First-principles data

Crystal & System & Theory & Calculated bandgap energy [eV] \\
\hline
VSn3S8 & 2D form, ε_biax = +3% in plane & GGA-PBEsol & 0.0 \\